According to DFT (r2SCAN), an O atom (bonded to 3 Ga; 2.33 Å from the defect) at an O vacancy (charge +2; the missing O was bonded to 3 Ga; nearest metals Ga at 1.9 Å, Ga at 2.4 Å, Ga at 2.7 Å, Ga at 3.0 Å and Ga at 3.2 Å) in a-Ga₂O₃ (remark: not checked against measurements; a learned potential made the glass; without the cell's charged background, about 0.2 eV higher per unit of positive charge; with the core hole its sign may differ) has an initial-state oxygen 1s core-electron binding energy minus its mean value in the film without defects of 0.78 eV and an O 1s BE shift (initial state only, same atom, defective minus pristine) of 0.52 eV.
According to DD-PBE0 on HSE06 geometries, Be on Ga's site next to Be on Ga's site in wurtzite GaN (space group P63mc) (charge -1, spin 1/2, about Cs symmetry, nucleus: Ga with 4 N at 1.95 Å, 5.13 Å from the atom with the most spin) has a ⁶⁹Ga quadrupole coupling constant of -4.05 MHz and a Voronoi atomic spin population ρ of 0.002 electrons.
According to PBEsol on HSE06 geometries, a titanium–vacancy defect pair (Ti_Hf–V_Si) in tetragonal hafnium(IV) silicate (space group I4₁/amd) (charge -3, spin 1/2, about Cs symmetry) has a total net spin on hafnium atoms of 0.00 electrons, a total net spin on oxygen atoms of 0.99 electrons, a total net spin on silicon atoms of 0.01 electrons and a total net spin on titanium atoms of 0.00 electrons.
According to optB88-vdW//rev-vdW-DF2, MoO2Br2 adsorbed on Si-terminated tetragonal MoSi2(112) precovered with 19.4 Mo per nm² (1.24 nm² cell) (remark: the same calculation in rev-vdW-DF2 missed its lab check on clean surfaces; the surface itself rearranges; an adsorbed state may be short-lived; it may split as it lands) has an adsorption energy E_ads (negative = bound) of -7.51 eV.
According to DD-r²SCAN + one-dimensional multiphonon theory with HSE06 coupling, lanthanum-site titanium (Ti_La) in A-type lanthanum sesquioxide (net spin 0 μB at charge +1 and 1 μB at charge 0) (remark: the carrier changes its orbital on the way; from an extrapolated curve; such values missed their lab check badly, and real capture can be far faster) has a direct multiphonon electron capture cross-section at room temperature, charge state +1 of 1.9e-14 cm².
At the binary-encounter-Bethe (BEB) theory on G0W0 levels//ωB97X-D3(BJ) level, gaseous IrO2F (name: fluorodioxoiridium) (remark: not checked against measurements) shows an electron-impact TICS at 12 eV of 0.0859 Å², an electron-impact TICS at 15 eV of 0.595 Å², an electron-impact TICS at 20 eV of 2.24 Å², an electron-impact TICS at 30 eV of 5.02 Å², an electron-impact TICS at 50 eV of 7.75 Å² and an electron-impact TICS at 70 eV of 8.71 Å².
According to transition-state theory on RPBE//r²SCAN+rVV10, the reaction Si-O-H* + AlMe3 → Si-O-AlMe2* + CH4 (next cycle's ligand exchange; following O-H* + SiCl4 → O-SiCl3* + HCl and then O-SiCl3* + H2O → O-SiCl2(OH)* + HCl and then O-SiCl2(OH)* + H2O → O-SiCl(OH)2* + HCl and then O-SiCl(OH)2* + H2O → O-Si(OH)3* + HCl; the grafted Si is bonded to one O of the surface) on low-cristobalite SiO₂(101) carrying 4.9 single (Q³) SiOH groups per 100 Å² (1.63 nm² cell) (remark: r2SCAN+rVV10 missed its lab check on barriers) has a base-10 logarithm of the forward reaction rate (s⁻¹ per vacant site) for the gaseous reactant at 1 Torr and 400 °C of -0.3, a log10(k/s⁻¹) from the adsorbed state at 100 °C of 9.0, a log10(k/s⁻¹) from the adsorbed state at 200 °C of 9.9, a log10(k/s⁻¹) from the adsorbed state at 300 °C of 10.5 and a log10(k/s⁻¹) from the adsorbed state at 400 °C of 10.9.
According to PBEsol ΔSCF on r²SCAN+rVV10 geometries, a C atom (bonded to H, O and 2 C) of intact adsorbed AlMe2(OiPr) on monoclinic ZrO₂(1̄11) hydroxylated to 4.5 bridged OH groups/nm² (coverage 0.75 per nm²) (remark: not checked against measurements; a bond of the surface opens) has a C 1s XPS chemical shift vs. C bonded to H, O and 2 C in gaseous dimethylaluminium isopropoxide of -0.96 eV.
At the DD-r²SCAN level, hafnium-site aluminum (Al_Hf) in o-hafnium(IV) oxide (space group Pca2₁) (net spin 2 μB at charge +1 and 1 μB at charge 0) (remark: the same atoms are lower as another defect; the host itself traps this carrier about as well) shows an E(0/+1) - E_VBM of 0.93 eV and an E_CBM - E(0/+1) of 5.95 eV.
According to r²SCAN on HSE06 geometries, a nitrogen–vacancy defect pair (N_O–V_Al) in theta-aluminum(III) oxide (charge +3, spin 1/2, on the Al site with 4 O at a mean 1.77 Å and the O site with 3 Al at a mean 1.83 Å, about Cs symmetry) has a total net spin on aluminum atoms of 0.02 electrons, a total net spin on nitrogen atoms of 0.48 electrons and a total net spin on oxygen atoms of 0.50 electrons.
At the DFT (r2SCAN) level, 4H-SiC (P63mc) with a substitutional Se concentration of 1.3×10²¹/cm³ (2.78% of C lattice sites) (periodic array of neutral dopants, site beside 4 Si (hexagonal), at the undoped r2SCAN lattice, site symmetry m, no spin-orbit coupling) (remark: not checked against measurements; another form is close in energy, and other methods may prefer it) shows a calculated occupied–unoccupied gap of the doped cell on the sampled k-grid of 0.342 eV.
According to HSE06 on r²SCAN geometries, an O atom (bonded to 1 In, 1 Ga and 1 Zn; 3.10 Å from the defect) at an O vacancy holding two H (charge 0; as two H on metals; the missing O was bonded to 2 Ga and 1 Zn; nearest metals Ga at 1.7 Å, Zn at 2.6 Å, Ga at 2.6 Å, Ga at 3.1 Å and Ga at 3.1 Å) in non-crystalline In–Ga–Zn oxide with [In]:[Ga]:[Zn] = 1:2:1 (remark: such values missed their lab check; a learned potential made the glass; includes a lasting rearrangement of the glass) has a ¹⁷O quadrupole coupling constant (C_Q) of 5.72 MHz.
At the RPBE ΔSCF on r²SCAN+rVV10 geometries level, an O atom (bonded to C and Ir, and to Ir of the surface; one of 3 alike) of intact adsorbed Ir(acac)3 on adsorbate-free Ir(111) (coverage 0.63 per nm²) (remark: not checked against measurements) shows a core-level O 1s binding-energy shift (relative to O bonded to C and Ir in gaseous Ir(acac)3, after adding the adsorbate-free surface's work function) of -0.20 eV.
According to HSE06 (partly with r²SCAN force constants) + T-matrix and Boltzmann transport, Ru on Al's site in wurtzite AlN (space group P63mc) (charge -2, 3 unpaired electrons, no free-carrier scattering, 1e20 defects/cm³, 300 K, relaxation-time approximation) (remark: the same calculation in r2SCAN missed its lab check on dopants that give free carriers; the defect's scattering is probably a little low; leaves out scattering by the defect's spin or reorientation) has a ν at 50% cumulative κL of 4.9 THz and a phonon MFP Λ at κ_cum/κL = 50% of 81 nm.
According to DFT (PBEsol), the band of the rock of CH3 bonded to C (mixed with the rock of CH2 bonded to C and Ru; the lower in wavenumber of 2 such; 2 modes per cell) at the reacting site after the step Ru(dmbd)(CO)3 → Ru(dmbd)(CO)2* + CO (dmbd = 2,3-dimethylbutadiene) on β-Si3N4(0001) with 6.0 NH2 and 6.0 NH per nm² (1.5 nm² cell) (remark: not checked against measurements; the product may have lower forms) has an integrated IR absorption intensity per cell, polarised along the surface normal of 0.9 km/mol.
According to rev-vdW-DF2, the reaction Si2H6* → 2 SiH3* on Si-terminated C54-TiSi2(111) precovered with 3.9 (Cp) per nm² (1.82 nm² cell) (remark: this method missed its lab check on clean surfaces' barriers; the layer has a lower arrangement that the search missed) has a barrier height from the adsorbed reactant to the transition state of 1.25 eV and a TS energy vs. gas-phase reactant of 0.90 eV.
At the r²SCAN+rVV10 level, initially bare CoSi2(111), ending in a Si-Co-Si trilayer, after adsorbing 12.8 Br per nm² (1.10 nm² cell) (remark: a rebuilt layer, which a real surface needn't reach) shows a mean Bader charge of added Br bonded to 1 Si of -0.66 e and an average Br–Si distance for added Br with 1 bonded Si neighbours of 2.226 Å.
At the PBE0-D3(BJ)/SMD//B3LYP-D4 with 12 explicit outer waters level, [TeO(OH)₂(H₂O)₂](aq) + C₂H₄O₂ ⇌ [Te(C₂H₃O₂)(OH)₃(H₂O)₂](aq) (ligand, in any protonation state: acetate) (remark: not checked against measurements, and ωB97M-V/SMD's mean absolute error on binding constants is 2.5 log units) shows a logarithmic equilibrium constant log K at 25 °C of 1.2.
According to r²SCAN+rVV10, a shorted MIM capacitor with a wurtzite Al₀.₆₇Sc₀.₃₃N(0001) dielectric and Mo(110) electrodes (8 cation planes thick, ordered alloy with zigzag chains of the rarer cation, bcc Mo strained to fit the film, abrupt single-domain model, with Al in place of all the outermost cations at its top interface, polarized away from the top interface) (remark: not checked against measurements) has a through-thickness electric field in the film (positive along P, negative against it) of 2.7 MV/cm.
According to r²SCAN on HSE06 geometries, a nitrogen–zinc defect pair (N_O–Zn_In) in cubic diindium trioxide (charge +2, spin 1, on the In site with 6 O at a mean 2.19 Å, about C1 symmetry, nucleus: In with 5 O at 2.09 to 2.19 Å, 3.4 Å from the atom with the most spin) (remark: the isotropic part lacks core polarization) has an isotropic part of the ¹¹⁵In hyperfine interaction of 5.21 MHz and an anisotropic ¹¹⁵In hyperfine interaction constant b (A∥ = a + 2b) of 2.83 MHz.
At the binary-encounter-Bethe (BEB) theory on G0W0 levels//ωB97X-D3(BJ) level, gaseous In(tBu)2 (name: bis(tert-butyl)indium) (remark: not checked against measurements) shows an electron-impact TICS at 50 eV of 28.3 Å², an electron-impact TICS at 70 eV of 29.5 Å², an electron-impact TICS at 100 eV of 28.4 Å², an electron-impact TICS at 200 eV of 22.4 Å², an electron-impact TICS at 500 eV of 13.1 Å² and an electron-impact TICS at 1000 eV of 7.95 Å².
According to DD-PBE0 on HSE06 geometries, Cr on Mg's site in MgO (space group Fm-3m) (charge +2, spin 1, about C2h symmetry, nucleus: Cr with 6 O at 1.92 to 1.99 Å, part of the defect and with the most spin) (remark: not checked against measurements) has a ⁵³Cr quadrupole coupling constant of 35.1 MHz.
At the DD-RSH-CAM level, magnesium-site potassium (K_Mg) in cubic ordered Mg₀.₇₅Cd₀.₂₅Te (space group P4̄3m) (an ordered alloy) (remark: this charge state isn't settled) shows a nearest-neighbour K–Te distance, charge state -1 of 3.19 Å and a Δr(K) from the lattice site, q = -1 of 0.07 Å.
At the ωB97M-V/SMD//B3LYP-D4 with 12 explicit outer waters and a learned potential's vibrations level, the aqueous conversion of [Ge(C3H2O4)(H2O)] (trigonal pyramidal, singlet, ligand bound by 2 carboxyl O) to [Ge(C3H2O4)(H2O)2] (seesaw, singlet, ligand bound by 2 carboxyl O) (balanced by liquid water; ligand, in any protonation state: malonate) (remark: not checked against measurements; unsure by about 10 kJ/mol) shows a standard Gibbs energy difference (products − reactants) at 25 °C of 18.0 kJ/mol.
At the r²SCAN+rVV10//rev-vdW-DF2 level, SiHCl₃* → SiCl₃* + H* over Si-terminated tetragonal WSi₂(112) in the presence of 4.8 CH₃ per nm² (1.24 nm² cell) (remark: the same calculation in rev-vdW-DF2 missed its lab check on clean surfaces' barriers; the layer rearranges into a higher form than its reference, and a lower one may exist; it binds differently on the clean surface) shows a ΔEa,app (covered − clean), with gas-phase reference states of 1.25 eV.
According to r²SCAN molecular dynamics, the recoil ejection of Cl from the surface of Mo(110), with half a layer of O in threefold hollows (2×1), then modified (added Cl: 7.2 per nm²) (kick along the outward normal to the Cl atom, which has 3 Cl-Mo bonds to the surface and is outermost, 1.12 nm² cell at 0 K, one trajectory after a recoil of 3.317 eV) (remark: the fragment may still share charge with the slab where its flight was stopped) has a backward pull on the Cl atom 13.99 fs into the trajectory of 1.52 eV/Å, a backward pull on the Cl atom 26.3 fs into the trajectory of 1.43 eV/Å, a backward pull on the Cl atom 43.5 fs into the trajectory of 1.07 eV/Å, a backward pull on the Cl atom 64.5 fs into the trajectory of 0.67 eV/Å and a backward pull on the Cl atom 85.5 fs into the trajectory of 0.33 eV/Å.
According to r²SCAN ΔSCF on r²SCAN+rVV10 geometries, a C atom (bonded to 3 H and C; one of 6 alike) of intact adsorbed W(NtBu)2(NMe2)2 on clean, distorted cubic TaN(100) surface (coverage 0.65 per nm²) (remark: its lab check passed, but had no case like this; the thin slab distorts; the surface is metastable, as it has a lower form; the slab is probably too thin, so it may be 0.4 eV off; at best metastable, as a reacted form is lower; a bond of the surface opens; the hole is probably overscreened in this small cell; a charge-transfer final state, so the main line may lie higher) has an EB(C 1s) (EF = 0, calibrated to one experimental line) of 285.95 eV.
At the ωB97M-V//ωB97X-D3(BJ) level, the gas-phase oxidative addition Rh(C₂H₄)₂(acac) + SiH₂Cl₂ → Rh(SiH₂Cl)(C₂H₄)₂(acac)Cl (acac: acetylacetonate) shows an Eckart tunneling coefficient of the highest-lying transition state at 100 °C of 1, an Eckart tunneling coefficient of the highest-lying transition state at 200 °C of 1, an Eckart tunneling coefficient of the highest-lying transition state at 300 °C of 1 and an Eckart tunneling coefficient of the highest-lying transition state at 400 °C of 1.
At the rev-vdW-DF2 level, a bilayer of ZrSSe (Se-Zr-S from the bottom) on SnS2 sliding from AbC AcB to AbC BaC stacking (sites lettered from the bottom, anions in capitals, strained to a common lattice) (remark: not checked against measurements) shows an in-plane lattice constant of 3.694 Å, a change in the electrostatic potential discontinuity, top-side minus bottom-side vacuum of -158.4 mV and a switchable P_2D (half the absolute change in vertical dipole per area) of 0.701 pC/m.
At the LAK with a full core hole on r²SCAN geometries level, the mean spectrum of 8 random O atoms in amorphous Ga-Zn oxide (Ga:Zn = 1:1) (defect-free, quenched sample 8, 1 eV broadening, energy scale calibrated to ZnO's measured peak) (remark: not checked against measurements; a learned potential made the glass) shows a height of the only peak in the O K-edge absorption cross-section of 1.22 Mb.
According to ωB97M-V/SMD//B3LYP-D4, the aqueous oxidation of the Si-Ge bond of SiH2-Ge on an edge of a ten-atom cage cut from silicon and capped with H, as on a (100) face, with Si elsewhere (a cluster model of SiGe) by HO2⁻ (3 further explicit waters, etchant at 1 mol/L, multistep oxidation) (remark: this method missed its lab check; the change with temperature is unreliable; ωB97M-V's barriers for Ge and SiGe are far above those from measured etch rates) has a ΔG‡ at 80 °C (maximum rise in G from the reactants or any prior minimum) of 55.7 kJ/mol and a log10 of the Eyring rate constant per bond (s⁻¹) at 80 °C and 1 M etchant of 4.6.
At the optB88-vdW//rev-vdW-DF2 level, the loss of one H atom from adsorbed CH₃CH₂OH to the Ru(0001) surface, leaving CH₃CH₂O* and H*, at a PF₃ precoverage of 2.9 per nm² (1.02 nm² cell) (remark: the same calculation in rev-vdW-DF2 missed its lab check on clean surfaces' barriers) shows a barrier height from the adsorbed reactant to the transition state of 0.87 eV, a reverse barrier height, Eb,rev, from products at infinite separation on the surface of 1.42 eV and a ΔEa,app (covered − clean), with gas-phase reference states of -0.14 eV.